Crystal  Symmetry  Case  Method  Remark  Result
interstitial C at the asymmetric 52.2° grain boundary (3 -4 0)/(2 -11 10) (Σ75) in fcc Rh  -  site ranked 3 of 141 from the most stable by a learned potential, 0.92 solute atoms per nm²  r²SCAN  -  nearest-neighbour C–Rh spacing (minimum) 1.96 Å; q_Bader(C solute) -0.51 e; carbon solute atomic volume from Voronoi tessellation 9.8 Å³
hexagonal MoC  P-6m2  -  r²SCAN  -  average Bader charge of Mo 1.29 e; average Bader charge of C -1.29 e
sublimation of BiI3  -  layered structure, space group R-3, 2 formula units per primitive cell  rev-vdW-DF2  this method missed its lab check on differences between like compounds; this functional's sublimation energies depend on the pseudopotentials  static sublimation energy without vibrational contributions 155.7 kJ/mol; ΔH_sub(298 K) 150.8 kJ/mol
epsilon-TiH2  I4/mmm  -  RPBE//rev-vdW-DF2  not checked against measurements  formation free energy at 200 °C including harmonic vibrational contributions, with solid Ti and H2 gas at 1 bar as reference states -0.137 eV atom⁻¹; formation free energy at 300 °C including harmonic vibrational contributions, with solid Ti and H2 gas at 1 bar as reference states -0.087 eV atom⁻¹; formation free energy at 400 °C including harmonic vibrational contributions, with solid Ti and H2 gas at 1 bar as reference states -0.037 eV atom⁻¹
gas-phase ligand-exchange reaction TiF4 + SiCl4 → TiClF3 + SiCl3F  -  -  transition-state theory with Eckart tunneling on PW6B95-D3(BJ)//ωB97X-D3(BJ)  not checked against measurements  log10 rate constant (cm3 molecule-1 s-1, 100 °C, high-P limit) -24.7; log10 rate constant (cm3 molecule-1 s-1, 200 °C, high-P limit) -22.4; log10 rate constant (cm3 molecule-1 s-1, 300 °C, high-P limit) -21.0; log10 rate constant (cm3 molecule-1 s-1, 400 °C, high-P limit) -19.9
AlCl3 adsorbed on bare Au(111)  -  coverage 0.86 per nm², intact  r2SCAN+rVV10  the real surface's reconstruction is left out  Q_Bader(adsorbate), net 0.08 e; Φ(with adsorbate) − Φ(without adsorbate) 0.57 eV
hcp Ru(0001) / one sheet of graphene / hcp Ru(0001) junction  -  listed from the bottom up, matched at 13:16:13 surface cells, strained by up to 0.5%, each crystal's close-packed rows turned from the last one's by 14° then 14°, taking the sheet's zigzag rows  rev-vdW-DF2  the same calculation in r2SCAN missed its lab check; an idealized interface; a layer is distorted or partly rebuilt  work of adhesion (between the graphene and the upper Ru) 1.20 J/m²
amorphous Ga-Zn oxide (Ga:Zn = 2:1)  -  O atom (neighbours Ga at 1.79 Å (which has 4 O), Ga at 1.98 Å (5 O), Ga at 1.98 Å (5 O); 2.69 Å from the defect) at interstitial H (charge -1; as H on metal; nearest metals Ga at 1.7 Å, Ga at 1.8 Å, Ga at 3.2 Å, Ga at 3.3 Å and Ga at 3.6 Å)  r2SCAN ΔSCF  not checked against measurements; a learned potential made the glass; usually not the lowest form at this charge; includes a lasting rearrangement of the glass; without the cell's charged background, about 0.2 eV higher per unit of positive charge  ΔBE(O 1s) relative to the O mean in the defect-free film 0.07 eV
clean Si(001)-2×1  -  band of the antisymmetric Si-H stretch of SiH2 bonded to Si (mixed with the Si-H stretch of SiH2 bonded to Ge and Si; one mode per cell) at the reacting site after the step Si2H6(g) → Si2H5* + H* (at the two atoms of one dimer (bare Si and bare Ge)), 2.4 nm² cell  GGA-PBEsol  not checked against measurements; the product may have lower forms  infrared intensity I_⊥ (per cell, field perpendicular to the surface plane) 18 km/mol
polar o-phase (Pca21) ZrO2 (011) film with 8 layers of metal ions and vacuum on both sides  -  polar axis c, with 3 HCl taken up on each face per 38 Å² cell  r2SCAN+rVV10  not checked against measurements; it may have no barrier to the lower form; only metastable  average cation–OH bond length for 2-fold coordinated OH on the positive polar surface 2.15 Å; mean net charge from Bader analysis of OH with 2 cation neighbours on the polarisation's positive face -0.72 e; average cation–OH bond length for 3-fold coordinated OH on the positive polar surface 2.25 Å; mean net charge from Bader analysis of OH with 3 cation neighbours on the polarisation's positive face -0.68 e
clean amorphous InGaZnO4 surface  -  N atom (bonded to 2 C and Si, and to Zn of the surface) of intact adsorbed SiMe3(NMe2), coverage 0.86 per nm²  r2SCAN+rVV10  one small patch, and a learned potential made the glass  shortest N-C bond distance 1.48 Å; maximum bond distance r_max(N–C) 1.49 Å; length of the N–Si bond 1.83 Å; N–Zn bond length to the surface 2.07 Å; height relative to the topmost heavy atom of the surface before adsorption 0.6 Å
reaction Ir(EtCp)(cod)(g) + 81/2 O3(g) → Ir(s) + 15 CO2(g) + 81/2 O2(g) + 21/2 H2O(g)  -  cod: 1,5-cyclooctadiene  rev-vdW-DF2  this method missed its lab check, putting depositions too far uphill  electronic reaction energy ΔE_r -137.03 eV; thermodynamic driving force as ΔG of reaction at 200 °C, each gas at 1 bar -153.62 eV; thermodynamic driving force as ΔG of reaction at 300 °C, each gas at 1 bar -157.22 eV; thermodynamic driving force as ΔG of reaction at 400 °C, each gas at 1 bar -160.72 eV
dried a-SiO2 with strained, exposed Si atoms and 1.4 free OH groups per nm²  -  W atom (in F5W; bonded to 5 F, and to O of the surface) of reacted WF6 (split into F5W (on O) and F (on Si)), coverage 0.69 per nm²  r2SCAN+rVV10  one small patch, and a learned potential made the glass; the surface is metastable, as it has a lower form; other products may be lower  shortest W-F bond distance 1.84 Å; maximum bond distance r_max(W–F) 1.88 Å; W–O bond length to the surface 1.83 Å; height relative to the topmost heavy atom of the surface before adsorption 0.3 Å
an O vacancy near the interface of amorphous HfO2 on monolayer WS2  -  1.1 Å into the amorphous HfO2 from interface 1, total charge +2, reaction: H in the O vacancy + H on a nearby anion → the vacancy + H2  HISS  one path at one site in one model; may include a change elsewhere in the stack; not checked against measurements  reverse energy barrier 1.27 eV
YRh3Si2  Imma  r2SCAN structure, axes c < a < b  r²SCAN  -  ballistic-limit conductance per cross-sectional area, current crossing the (111) plane 0.204 ×10¹⁵ S/m²
gaseous YCl3(CO)⁻  -  doublet, anion of: carbonyltrichloroyttrium  ωB97X-D3(BJ)  -  largest chlorine–yttrium–chlorine bond angle 113 °